We ran HSE06 on YZrB4 (space group P6/mmm) and found that its calculated band gap Eg is 0.00 eV. When MgMo2O4 (space group Fd-3m) (at 6 GPa) is calculated with HSE06, the calculated band gap Eg is 0.00 eV. When CsAgO2 (space group C2/c) is calculated with HISS+SOC, the calculated band gap Eg is 3.80 eV. When CsK3GaI5 (space group P1) is calculated with PBEsol, the calculated band gap Eg is 3.05 eV. We ran N12 on ScAuCu (space group Cmcm) and found that its calculated band gap Eg is 0.00 eV. When Au2Cu2SnBi (space group I4mm) is calculated with PBEsol, the calculated band gap Eg is 0.00 eV. We ran DD-r2SCANH on CdMgSSe (space group R3m) (-1.5% biaxial strain in the (0001) plane) and found that its calculated band gap Eg is 2.70 eV. When MgCd4ZnS6 (space group P3m1) is calculated with HSE06, the calculated band gap Eg is 2.51 eV. We ran PBEsol on RbSbF6 (space group R-3) and found that its calculated band gap Eg is 5.51 eV. When LaRu2P2 (space group I4/mmm) is calculated with LDA, the calculated band gap Eg is 0.00 eV. Measurements on it find a band gap of 0 eV (a metal, no gap). We ran PBEsol on YScO2 (space group R-3m) and found that its calculated band gap Eg is 0.00 eV. We ran AM05 on Hg4ZnS4Se (space group R3m) (on the lattice of Cd4ZnS4Se) and found that its calculated band gap Eg is 0.00 eV. We ran HSE06 on SrCe3Hg4 (space group Im-3m) and found that its calculated band gap Eg is 0.00 eV. We ran r²SCAN on Li2TlI3 (space group P-4m2) (at 4 GPa) and found that its calculated band gap Eg is 2.87 eV. When Mg4SSe3 (space group Pmmm) is calculated with HSE06, the calculated band gap Eg is 2.66 eV. We ran HISS on W2Cu3Zn (space group P4/mmm) and found that its calculated band gap Eg is 0.00 eV. We ran GW (G0W0@HSE06) on B2AsSb (space group R3m) (+3% uniaxial strain along [1-100]) and found that its calculated band gap Eg is 1.16 eV. When MgPd5Al4 (space group P4/mmm) is calculated with HSE06, the calculated band gap Eg is 0.00 eV. When SrN3I (space group P2_1/m) is calculated with DD-r2SCANH, the calculated band gap Eg is 5.25 eV. When Sn5SSe2Te2 (space group R3m) (on the lattice of Pb5SSe2Te2) is calculated with HSE06, the calculated band gap Eg is 0.55 eV. When YBiO2I2 (space group P4mm) is calculated with DD-PBE0, the calculated band gap Eg is 2.88 eV. When Bi2O2Se (space group I4/mmm) is calculated with GLLB-SC, the calculated band gap Eg is 1.63 eV. When alpha-CdP2 is calculated with HSE06, the calculated band gap Eg is 2.13 eV. In the lab, CdP2 (phase not stated) shows a band gap of 2.02 eV. We ran r²SCAN on SnGe3C2 (space group P3m1) (at 5 GPa) and found that its calculated band gap Eg is 0.00 eV. We ran HSE06 on In4NAs2Bi (space group R3m) and found that its calculated band gap Eg is 0.00 eV. When FeAs2O (space group Pmc2_1) (-3.6% uniaxial strain along [100]) is calculated with M08-HX, the calculated band gap Eg is 4.18 eV. When MgLa2O4 (space group Cmce) is calculated with HSE06, the calculated band gap Eg is 4.86 eV. We ran rev-vdW-DF2 on Ta4C3Si (space group Pmm2) and found that its calculated band gap Eg is 0.00 eV. When V2Sn (space group I4/mmm) is calculated with HSEsol, the calculated band gap Eg is 0.00 eV. When Li2MgH4 (space group I4/mmm) is calculated with HSE06, the calculated band gap Eg is 3.32 eV. When Ga2BAlN3As (space group Pm) is calculated with vdW-DF-cx, the calculated band gap Eg is 0.16 eV. We ran DD-RSH-CAM on PdZnF6 (space group R-3) and found that its calculated band gap Eg is 6.65 eV.